Calculations on a surface O atom (bonded to 3 Hf, and to Si of the adsorbate; 1.0 Å below the adsorbate-free surface's top heavy atom) beside intact adsorbed SiH2(NHtBu)2 on hydroxylated (-111) face of monoclinic-phase HfO2 bearing 2.3 terminal and 2.3 bridging OH groups per square nanometer (coverage 0.76 per nm²) with r²SCAN+rVV10 yield a smallest bonded O–Hf distance of 2.27 Å, a longest O–Hf bond of 2.41 Å and an O–Si bond length to the adsorbate of 1.73 Å.